Calculations on CaEu2YbAs2O in Immm with r²SCAN yield an absolute value of the spin moment μS at the Eu site (SOC included) of 6.77 Bohr magnetons, an absolute value of the spin moment μS at the Yb site (SOC included) of 0.15 Bohr magnetons and a total spin mag. moment incl. SO coupling of 13.99 μB per formula unit.

With r²SCAN, we obtain for YScAgGa in F-43m a plasma frequency of 3.22 eV, a root-mean-square Fermi velocity of 3.84 ×10⁵ m/s and a product of electrical resistivity ρ and carrier mean free path λ of 18.8 ×10⁻¹⁶ Ω m².

With r²SCAN, we obtain for K2BaS12O12 in P2/c an effective mass of electrons of 12.00 m_0.

Calculations on C6H3OP in Pnma with r2SCAN+rVV10 shifted to the HSE06 gap yield an a-axis refractive index at 589 nm of 1.81, a b-axis refractive index at 589 nm of 1.84 and an index of refraction along c at a wavelength of 589 nm of 1.71.

Calculations on ZrTiSbAs in P-6m2 with r²SCAN yield an unscreened Drude plasma frequency ħω_p of 2.13 eV, a minimum unscreened ħω_p over polarizations of 1.75 eV, a lowest-energy plasmon of 17.96 eV, a solar absorptivity of the opaque material of 48 %, a luminous transmittance T_lum for a 10 nm thin film of 27 % and a hyperbolic bandwidth of 0.00 eV.

With r²SCAN, we obtain for Zn7Al2 in P-31m a bulk resistivity times mean free path along the axis where the product is largest of 8.80 ×10⁻¹⁶ Ω m².

Calculations on DyPN2 in Pmmn with r²SCAN yield a number of electrons in occupied 5d states per Dy atom of 1.4, a VBM-referenced center of mass of the occupied Dy 5d partial DOS of -3.59 eV, a number of electrons in occupied 3p states per P atom of 2.1, a VBM-referenced center of mass of the occupied P 3p partial DOS of -4.37 eV, a number of electrons in occupied 2p states per N atom of 4.2 and a VBM-referenced center of mass of the occupied N 2p partial DOS of -3.28 eV.

Calculations on Ti5NiIr4 in P4/mmm with r²SCAN yield an unscreened Drude plasma frequency ħω_p of 4.73 eV, a lowest-energy plasmon of 13.44 eV, a solar absorptivity of the opaque material of 44 %, a luminous transmittance T_lum for a 10 nm thin film of 17 %, a hyperbolic bandwidth of 0.00 eV and a mean imaginary dielectric constant ε₂ due to interband transitions at wavelengths of 800 to 2500 nm of 23.